compound, symmetry, case, method, remark, result, observed
U2Co2In, P4/mbm, -, DFT-HSE06, -, mean density of states in a window of roughly ±0.4 eV centred on EF 0.855 states/eV per atom, -
Ga4N3As, Pmn21, -, HSEsol, doubtful, mean density of states in a window of roughly ±0.4 eV centred on EF 0.061 states/eV per atom, -
NpSb, Fm-3m, -, HISS, -, mean density of states in a window of roughly ±0.4 eV centred on EF 0.925 states/eV per atom; electron spin polarization in an energy window around EF 76.94 %; largest local spin magnetic moment μ_spin 3.447 μ_B, "ordered moment 2.5 μB (NaCl type, for Np)"
CaTl₃, "Pm3̄m, No. 221", "neutral thallium antisite on the calcium site, 32 atoms/cell", DFT-HSE06, -, mean density of states in a window of roughly ±0.4 eV centred on EF 0.447 states/eV per atom, -